Simulation summary

Ge(100)-(2×1), with one H on each dimer atom, reaction Ge-H* + TiCl4 → Ge-TiCl3* + HCl (ligand exchange on a hydrogen-ended surface), 1.28 nm² cell
functional: r2SCAN+rVV10
bond distance of the new Ti-Ge bond in the product state: 2.54 Å